Computed values

According to r2SCAN with HSE06's shift, glassy Zn0.77Ge0.23Ox (remark: a learned potential made the glass) has a refractive index at 633 nm of 1.955.
According to r2SCAN with HSE06's shift, glassy Sn0.29In0.28Zn0.25Ga0.18O1.52 (remark: a learned potential made the glass) has a refractive index at 633 nm of 2.057.
According to r2SCAN with HSE06's shift, glassy SiNH (atomic ratio Si:N:H = 47:18:35, 2.247 g/cc) (remark: a learned potential made the glass; this method failed a lab check: refractive index) has a refractive index at 633 nm of 2.894.
At the r2SCAN with HSE06's shift level, glassy tin indium zinc oxide (In/(Sn+In+Zn) = 0.23, Zn/(Sn+In+Zn) = 0.08) (remark: a learned potential made the glass) shows a refractive index at 633 nm of 2.096.
According to r2SCAN with HSE06's shift, glassy silicon-carbon (62 at.% Si and 38 at.% C, 2.631 g/cc) (remark: a learned potential made the glass; this method failed a lab check: refractive index) has a refractive index at 633 nm of 3.464.
At the r2SCAN with HSE06's shift level, amorphous Sn57In43 oxide (remark: a learned potential made the glass) shows a refractive index at 633 nm of 2.088.
At the r2SCAN with HSE06's shift level, amorphous Si52La22Y17Al9 oxide (remark: a learned potential made the glass) shows a refractive index at 633 nm of 1.728.
At the r2SCAN with HSE06's shift level, amorphous Zn60Ga22Hf18 oxide (remark: a learned potential made the glass) shows a refractive index at 633 nm of 1.988.
According to r2SCAN with HSE06's shift, glassy tin indium gallium oxide (In/(Sn+In+Ga) = 0.29, Ga/(Sn+In+Ga) = 0.24) (remark: a learned potential made the glass) has a refractive index at 633 nm of 2.057.
At the r2SCAN with HSE06's shift level, glassy Si0.58P0.2La0.12Ca0.1O1.94 (remark: a learned potential made the glass) shows a refractive index at 633 nm of 1.577.
At the r2SCAN with HSE06's shift level, glassy Zn0.8Mg0.11Ga0.09Ox (remark: a learned potential made the glass) shows a refractive index at 633 nm of 2.000.
According to r2SCAN with HSE06's shift, glassy zinc indium tin oxide (In/(Zn+In+Sn) = 0.39, Sn/(Zn+In+Sn) = 0.11) (remark: a learned potential made the glass) has a refractive index at 633 nm of 2.134.